crystal, case, functional, remark, q_Bader(Zn) [e], Σq_Bader over the ligands [e], outward displacement Δz of the zinc atom [Å], shortest Zn–surface bond length [Å], number of surface bonds retained by the Zn atom
ZnF2(110) facet, "top Zn atom (originally bonded to 5 F) carrying 2 py (py = pyridine), 1.65 nm² surface cell", r2SCAN+rVV10, a state may be metastable, 1.45, 0.26, 1.01, 2.14, 4
bare wz-ZnO(10-10), "top Zn atom (originally bonded to 3 O) carrying 1 OCH3 (the surface has 1 H on its O atoms), 1.34 nm² surface cell", r2SCAN+rVV10, a state may be metastable, 1.31, -0.66, 0.41, 1.91, 3